First-principles data

At the r2SCAN+rVV10 level, SmHIBr [R3m, No. 160] shows a cell volume per atom of 25.4 Å^3/atom.